Computed values

LaZn2Al2(101) surface (I4/mmm), terminated by Zn over Al
functional: r2SCAN
E_vac − E_F: 4.4 eV

In2SiS3(100) surface (P-1), terminated by In over S, from the bulk band edges
functional: HSE06
ionisation energy: 5.0 eV

Ruddlesden-Popper Sr2FeO4(101) surface, terminated by a half layer of FeO over O
functional: r2SCAN
magnetization integrated within the sphere around each topmost Fe atom: 3.53 μB

cesium thiocyanate (Pnma), H interstitial defect (H_i)
functional: r2SCAN+rVV10 with HSE06 band edges
ε(+1/0) − E_v: 2.69 eV
E_c − ε(+1/0): 2.75 eV
ε(0/-1) − E_v: 2.82 eV
E_c − ε(0/-1): 2.63 eV

monoclinic HfO2 (P21/c), Al on Hf's site next to S on O's site
functional: HSE06
remark: a level of Al_Hf–S_O may be missing
association energy (> 0 is attractive) for Al_Hf⁻¹ + S_O⁺⁴ -> (Al_Hf-S_O)⁺³: 4.06 eV
association energy (> 0 is attractive) for Al_Hf⁻¹ + S_O⁰ -> (Al_Hf-S_O)⁻¹: 1.47 eV

zinc-blende GaAs (F-43m), S on As's site next to S on As's site
functional: HSE06
remark: the host may rearrange around S_As–S_As(0); shallow levels aren't counted
lowest stable charge state: 0 e

Pt2Te (Cmcm)
functional: r2SCAN+rVV10
Fermi-level density of states g(E_F) in the presence of SOC: 0.72 per eV per atom

TcSbO2F8(010) surface (P21/c), terminated by O (out of SbOF2) over F, Tc, a half layer of O2F2, 2 F, 2 F, SbF2 (out of SbOF2) and SbOF2
functional: r2SCAN+rVV10
surface energy σ: 0.2 J/m2

Pd5InAs (P4/mmm), neutral In vacancy (V_In), In-rich
functional: r2SCAN
formation enthalpy: 3.3 eV

3R-molybdenum disulfide (R3m), N substituting for S (N_S), site 3a at 0 0 0.25
functional: r2SCAN+rVV10 with HSE06 band edges
unpaired-spin count for q = 0: 1
unpaired-spin count for q = -1: 0.00

Zr3NiO(010) surface (Cmcm), terminated by 2 O over Zr
functional: r2SCAN
E_vac − E_F: 3.2 eV

Zn2VN3 (Cmc21), Mo substituting for vanadium (Mo_V)
functional: HSE06
remark: further charges may be stable
ε(+1/0) − E_v: 2.23 eV
E_c − ε(+1/0): 0.12 eV

In2AlSb3 (I-4m2), Sb-on-Al antisite defect (Sb_Al), in the growth that favours it most
functional: r2SCAN+rVV10 with HSE06 band edges
defect formation energy at mid-gap: 1.24 eV

h-boron nitride, C–Mg defect pair (C_N–Mg_B)
functional: HSE06
association energy (> 0 is attractive) for C_N⁰ + Mg_B⁺¹ -> (C_N-Mg_B)⁺¹: 0.86 eV
association energy (> 0 is attractive) for C_N⁰ + Mg_B⁰ -> (C_N-Mg_B)⁰: 1.07 eV

In2TiO5 (Pnma), Ti on In's site, site 4c at 0.17 0.25 0.74
functional: r2SCAN with HSE06 band edges
remark: further charges may be stable
ε(+1/0) − E_v: 3.06 eV
E_c − ε(+1/0): 0.63 eV

Ti3VN4 (Pm-3m), dilute As dopant
functional: r2SCAN
remark: it replaces N
E_sol at the solubility limit: 4.28 eV
ΔV: 14.3 Å³ per solute atom